First-principles data

[r²SCAN] Al7YN8 [Cm, no. 8]: volume = 11.3 Å³ per atom
[r2SCAN+rVV10] Ti4NdSr2NaO12 [P-42m, no. 111], (210) facet: surface energy = 1.50 J/m²
[r2SCAN+rVV10] Cu2AlBSe4 [I-4]: volume = 19.0 Å³ per atom
[r²SCAN] Sr3Li4Si2N6 [C2/m, no. 12], (11-2) facet: surface energy = 0.93 J/m²